Formula, Symmetry, Theory, Maximum on-site magnetic moment [Bohr magnetons], Magnetization [T], E(lowest non-FM order) − E(FM) [meV per magnetic atom]
monoclinic CuNpSe₂, "P2₁/c, no. 14", DFT (r2SCAN), 3.75, 0.52, 4